Compound, Symmetry, Case, Theory, Result, experiment
CoMnCr₂O₆ (cobalt manganese chromium oxide), R3, -, r²SCAN+U and HSE06, maximum polar LO phonon wavenumber 699 1/cm, -
AgIn5S8, F-43m, -, r²SCAN, orientationally averaged clamped-ion permittivity 7.06, -
matteuccite (NaHSO₄·H₂O), -, -, r²SCAN, heat of formation -1.45 eV per atom, formation enthalpy = -339.2 kcal/mol for NaHSO4(H2O) (monoclinic)
cubic CsSnBr3, Pm-3m, holes, HSE06 + SOC, thermopower at 900 K for a doping level of 1e+18 cm⁻³ 226 uV/K; thermopower at 900 K for a doping level of 1e+19 cm⁻³ 132 uV/K, -